Computed values

Calculations on gaseous TiO (name: titanium monoxide) with G0W0@ωB97X-D3(BJ)//ωB97X-D3(BJ) (remark: not checked against measurements) yield a binding energy of occupied level 1 counted down from the HOMO, degenerate levels counted once of 7.0 eV, a binding energy of occupied level 2 counted down from the HOMO, degenerate levels counted once of 8.3 eV, a binding energy of occupied level 3 counted down from the HOMO, degenerate levels counted once of 11.5 eV, a binding energy of occupied level 4 counted down from the HOMO, degenerate levels counted once of 11.5 eV, a binding energy of occupied level 5 counted down from the HOMO, degenerate levels counted once of 26.1 eV and a binding energy of occupied level 6 counted down from the HOMO, degenerate levels counted once of 26.6 eV.

Calculations on cubic Al1 As1 in F-43m (relaxed [100] tensile loading at a fixed hydrostatic pressure of 4 GPa, with the pressurized crystal as the stress and strain reference) with r²SCAN (remark: past the first instability in r2SCAN) yield a [010] lateral strain at a longitudinal tensile strain of 27.5% of -5.9 %, a [010] lateral strain at a longitudinal tensile strain of 30% of -6.3 %, a [010] lateral strain at a longitudinal tensile strain of 32.5% of -7.1 % and a [010] lateral strain at a longitudinal tensile strain of 35% of -8.1 %.